Computed values

With mBEEF, we obtain for the (101) surface of AlNaPo2 (space group #140) (10.7 Å thick layer) an electron affinity of 3.66 eV.
With HSE06 hybrid DFT, we obtain for the (110) surface of barium tin oxide (BaSn2O3) (space group #15) (10.0 Å thick layer) an electron affinity of 2.49 eV.